First-principles data

formula	symmetry	case	functional	remark	result
SnTi3	No. 221	Cu-on-Sn substitution, 1 in every 8 substituted	PET-OMAD-S (machine-learned potential)	-	ΔE_sub 1.5 eV
AuMoTi2	No. 123	-	BLYP	-	electronic DOS in a window of about ±0.2 eV centered on the Fermi energy 0.840 states/eV per atom; mean Fermi speed 3.400 10⁵ m/s
half-Heusler BiNiZr	-	-	r²SCAN	-	νH 0.327; longitudinal wave speed cL in a polycrystal 4.200 km/s; shear sound speed (polycrystalline) 2.128 km/s; θD^el 260.5 K
Ga4NbTiV4	No. 83	-	PET-MAD-S 1.6 (machine-learned potential)	-	Voigt–Reuss–Hill shear modulus 90.20 GPa; isotropic Young's modulus in the Voigt–Reuss–Hill (VRH) scheme 225.6 GPa; maximum zone-centre vibrational frequency of the computational cell 341.0 cm⁻¹; enthalpy of mixing ΔH_mix from the P4/mbm end members V2NbGa2 and V2TiGa2 -8.207 meV/atom; νH 0.251; longitudinal wave speed cL in a polycrystal 6.211 km/s
SnIrSc	No. 189	-	PET-MAD-S 1.6 (machine-learned potential)	-	compression modulus 126 GPa
ordered In0.5Ga0.5S0.75Se0.25	No. 8	free-standing 2D crystal, 2-layer-thick film	rev-vdW-DF2	doubtful	electron affinity (EA) 4.9 eV
GaTiF6	No. 148	Sn-on-Ti substitution, 1 in every 4 substituted	BLYP	-	electronic DOS in a window of about ±0.4 eV centered on the Fermi energy 0.280 states/eV per atom; spin polarization near EF 87.53 %; net spin magnetization integrated over the cell 1.996 Bohr magnetons; largest atomic spin magnetic moment 0.613 Bohr magnetons
Mg2PbS3	P-3m1	(11-20) surface, 3.8 Å film	WC	-	VBM depth below vacuum 5.8 eV
VTiGe	No. 139	neutral N interstitial, 30-atom simulation cell	AM05	-	electronic DOS in a window of about ±0.4 eV centered on the Fermi energy 0.561 states/eV per atom
ordered Ta0.1Nb0.9	No. 123	-	GGA-PBEsol	-	atomic volume 17 Å³ per atom
Ir2SrAs2(100) surface	No. 139	8.1 Å thin film	r2SCAN+SOC	-	electronic DOS in a window of about ±0.2 eV centered on the Fermi energy 0.322 states/eV per atom
Ga3Sc5	No. 12	Lu-on-Sc substitution (site 3 of 4), 1 in every 20 substituted	BLYP	-	electronic DOS in a window of about ±0.4 eV centered on the Fermi energy 0.962 states/eV per atom